1. hydroxylated bixbyite Y2O3(111) surface with 3.1 bridging OH groups per nm², F atom (in C2F3O2; bonded to C, and to Y of the surface) of the adsorbed product of the step OH* + CF3COOH → O2CCF3* + H2O, coverage 0.52 per nm²: r²SCAN+rVV10 (remark: the product may have lower forms) bond distance R(F–C) 1.37 Å, length of the F-Y bond to the substrate 2.63 Å, height z (z = 0 at the top heavy atom of the adsorbate-free surface) 0.8 Å